Calculated properties

ZnBe4Se5 (space group No. 4); G0W0 with spin-orbit coupling; theoretical energy gap 4.53 eV